Q: What does LDA give for NaMgP (P63mc) (+1.5% biaxial strain in the (0001) plane) (remark: doubtful)?
A: The mean electronic relative permittivity is 7.573 and the long-wavelength refractive index (mean over directions) is 2.752.

Task: estimate the PBE+D3(BJ) result for w-BN (P63mc) (-1% uniaxial strain along [11-20]).
Answer: mean electronic relative permittivity 4.597
Experimentally, unstrained BN (phase not stated) has an electronic permittivity of 4.5.

Task: estimate the PBEsol result for cubic LuNiP (F-43m, cubic) (remark: doubtful).
Answer: mean electronic relative permittivity 17.26 and long-wavelength refractive index (mean over directions) 4.155

Task: estimate the PBEsol result for cubic Na3NbSe4 (I-43m, cubic) (remark: doubtful).
Answer: mean electronic relative permittivity 6.339 and long-wavelength refractive index (mean over directions) 2.518

Task: estimate the PBEsol result for rocksalt SeSr (Fm-3m, cubic).
Answer: mean electronic relative permittivity 5.409, long-wavelength refractive index (mean over directions) 2.326 and birefringence (extraordinary less ordinary index) 0.000
In the lab, it shows an electronic permittivity of 4.8 (rock-salt) and a refractive index of 2.22 (at 589 nm).

Q: What does PBEsol+D3(BJ) give for 3C-CSi (F-43m, cubic) (under an applied pressure of 2 GPa)?
A: The mean electronic relative permittivity is 6.976, the long-wavelength refractive index (mean over directions) is 2.641 and the birefringence (extraordinary less ordinary index) is 0.000.
In the lab, CSi (3C, F-43m) at ambient pressure shows an electronic permittivity of 6.38 (298 K). In the lab, CSi (hexagonal (synthetic moissanite), P63mc) at ambient pressure shows a size of the birefringence of 0.043 (single crystal, at 589 nm). In the lab, CSi (zincblende, F-43m) at ambient pressure shows a refractive index of 2.6.

Q: What does PBE+D3(BJ) give for InGa3Se3S (P3m1) (+1.5% uniaxial strain along [0001], other dimensions held) (remark: doubtful)?
A: The mean electronic relative permittivity is 7.454.

Task: estimate the PBE result for rhombohedral C5PbSi4 (R3m, rhombohedral) (remark: doubtful).
Answer: mean electronic relative permittivity 8.514

Q: What does r2SCAN give for cotunnite-type CaH2 (Pnma) (-2.4% biaxial strain in the (010) plane)?
A: The mean electronic relative permittivity is 4.161 and the long-wavelength refractive index (mean over directions) is 2.040.

Q: What does PBEsol give for OZn (remark: doubtful)?
A: The mean electronic relative permittivity is 5.704.
In experiments on it, the electronic permittivity is 3.75 (wurtzite).

Q: What does r2SCAN give for rhombohedral Ba2ClF3 (R3m, rhombohedral)?
A: The mean electronic relative permittivity is 2.389, the long-wavelength refractive index (mean over directions) is 1.546 and the birefringence (extraordinary less ordinary index) is -0.006.

Task: estimate the PBE result for trigonal MoO9W2 (P-3m1, trigonal) (remark: doubtful).
Answer: mean electronic relative permittivity 11.12